ordered Ga₀.₃₇₅Al₀.₆₂₅As₀.₅Sb₀.₅ (space group P3m1), Be-on-Al substitution (Be_Al) (site 4 of 5), 20% Be by DFT (PBEsol) (remark: doubtful) => net spin moment of the cell 0.149 μB, largest spin moment on one atom 0.018 μB
A15 Nb₃Os (space group Pm3̄n), neutral Nb-site vacancy (V_Nb), 32-atom cell, Nb-rich by SevenNet-0 (machine-learned potential) => formation energy 2.60 eV
BN (space group P6̄m2), nanosheet, 5 layers by SCAN => electron affinity 1.18 eV [experiment: BN (cubic, F-43m): electron affinity -0.3 eV]
ordered Rb₀.₅Li₀.₅TaO₃ (space group Pmm2), F-on-O substitution (F_O) (next to 2 Ta), 16.7% F by DFT (PBEsol) => lattice constant a 4.026 Å, lattice constant b 8.402 Å, lattice constant c 3.886 Å, mean distance from the doped site to its 2 nearest neighbours 2.253 Å, change in volume per atom 3.000 %
ordered GeSb₂Se₀.₅Te₃.₅ (space group Cm), nanosheet, 1 layer by DFT (r2SCAN) (remark: doubtful: it includes the strain energy of another functional's geometry) => formation energy -0.10 eV/atom
WAu (space group Pm-3m) by DFT (PBEsol) => theoretical band gap 0.00 eV
Mg2Pb (space group Fm-3m), (110) surface, 9.8 Å film by DFT (PBE) => surface energy 0.48 J/m2
beta-GaS (space group P6₃/mmc), nanosheet, 2 layers by PBE+D3(BJ) => mean distance to the nearest neighbour 2.356 Å, height between the outermost atoms 12.43 Å, mean spacing of the layers 7.763 Å
tetragonal ZrO₂, Ti-on-Zr substitution (Ti_Zr), 1 in 8 by DFT (PBEsol) => lattice constant a 3.585 Å, lattice constant c 5.073 Å, mean distance from the doped site to its 4 nearest neighbours 1.874 Å, change in volume per atom -1.730 %
Mg₂Pd₃O₈ (space group P6₃mc), neutral O-site vacancy (V_O) (next to 3 Pd), 26-atom cell by revPBE => theoretical gap between filled and empty levels 0.000 eV
TiTaS₂ (space group Imm2), (100)-oriented surface, 6.6 Å film by DFT (PBE) => theoretical band gap 0.00 eV
Si₃Ge₂Sn (space group P3m1), (112̄0)-oriented surface, 4.0 Å film, hydrogen-capped by DFT (PBEsol) => ionization potential 4.99 eV
ordered Mg₀.₅Zn₀.₅O, (112̄0)-oriented film, about 8 Å thick ({110} on the underlying cubic axes) by DFT (PBEsol) => lattice constant a 5.173 Å, lattice constant b 5.208 Å, mean distance to the nearest neighbour 2.037 Å, height between the outermost atoms 5.929 Å
ordered Cd₀.₅Hg₀.₅I₂ (space group P4̄m2) by PET-OMAD-S+D3(BJ) (machine-learned potential) => volume 36.6 Å³/atom
Ge4Se3S (space group R3m) by DFT (LDA) (remark: doubtful: it includes the strain energy of another functional's geometry) => energy of mixing from GeSe and GeS in the R3m structure 5.226 meV/atom
AgCu2 (space group P-3m1), Li substituting for Ag, 1 in 9 by DFT (PBEsol) (remark: doubtful) => density of states within about 0.4 eV of the Fermi level 0.301 states/eV per atom